First-principles data

formula & space group & method & remark & result \\
\hline
K2NaLiSSe & Pmm2 & vdW-DF-C09 & doubtful & hole mass (harmonic mean over directions) 1.270 m_e \\
Pb₃Zn₂Te₅ & #160 & rVV10 & - & hole mass (harmonic mean over directions) 0.500 m_e \\
Sn₂Ge₂S₃Te & #6 & rVV10 & - & hole mass (harmonic mean over directions) 0.957 m_e; shear modulus (Hill average) 16.23 GPa; Young's modulus (Hill average) 40.82 GPa; highest zone-centre vibration of the computed cell 282.9 cm⁻¹; Poisson's ratio (Hill average) 0.257 \\
AlAsSiSe & #156 & r²SCAN+D4 & - & hole mass (harmonic mean over directions) 0.402 m_e \\
Ag₂NaTa₃O₉ & #164 & r2SCAN & - & hole mass (harmonic mean over directions) 1.753 m_e \\
Fr₂AsCl₅ & #107 & PBEsol & - & hole mass (harmonic mean over directions) 2.655 m_e; shear modulus (Hill average) 5.26 GPa; Young's modulus (Hill average) 13.46 GPa; elastic constant C11 15.39 GPa; elastic constant C12 6.19 GPa \\
LiCd₂InS₄ & #121 & PBEsol & - & hole mass (harmonic mean over directions) 0.454 m_e; shear modulus (Hill average) 16.68 GPa; Young's modulus (Hill average) 44.87 GPa; elastic constant C11 59.49 GPa; elastic constant C12 40.70 GPa \\
Nb4N4SO3 & P1 & r2SCAN & - & hole mass (harmonic mean over directions) 1.019 m_e; energy of mixing from NbNO and NbNS in the P21/c structure 102.5 meV/atom \\
BeCdZn₄S₂TeSe₃ & #1 & r²SCAN+D3(BJ) & - & hole mass (harmonic mean over directions) 0.347 m_e \\
Na2Li2CaP2 & R-3m & r2SCAN & doubtful & hole mass (harmonic mean over directions) 0.468 m_e \\
BaPb₃Se₄ & #65 & r2SCAN & doubtful & hole mass (harmonic mean over directions) 0.175 m_e \\
HIrS₂ & #160 & r2SCAN & - & hole mass (harmonic mean over directions) 0.956 m_e \\